{"formula": "chlorinated m-HfO2(-111) with 9.2 Cl/nm²", "case": "reaction HfH2* + 2 Cl* → Hf vacancy + HfH2Cl2(g) at a top Hf atom (originally bonded to 4 O and 3 Cl), 1.31 nm² slab cell", "xc": "RPBE//r2SCAN+rVV10", "remark": "not checked against measurements; includes the strain of a crowded layer; may include a rearrangement of the surface", "desorption energy of the etch product [eV]": 1.92}
{"formula": "fluorinated α-Al2O3(0001), with 10.2 F per nm²", "case": "reaction Al(Me2amd)* + 2 F* → Al vacancy + AlF2(Me2amd)(g) (Me2amd = N,N'-dimethylacetamidinate) at a top Al atom (originally bonded to 3 F and 3 O), in a rebuilt form of the surface, 1.37 nm² cell", "xc": "HSE06-D3(BJ)//r2SCAN+rVV10", "remark": "not checked against measurements; the starting site has a lower form; the surface has many rebuilt forms, and lower ones may exist", "desorption energy of the etch product [eV]": 5.37}
{"formula": "α-AlF3(01-12) at its fivefold site", "case": "reaction Al(NH3)* + 3 F* → Al vacancy + AlF3(NH3)(g) at a top Al atom (originally bonded to 5 F), 1.92 nm² cell", "xc": "RPBE//r2SCAN+rVV10", "remark": "not checked against measurements", "desorption energy of the etch product [eV]": 3.44}